Calculated properties

Q: What does PBE+D3(BJ) give for Sn3GeSi2N8 [Pm] (+1.6% biaxial strain in the (010) plane, other dimensions held)?
A: The electron effective mass is 0.22 m_0.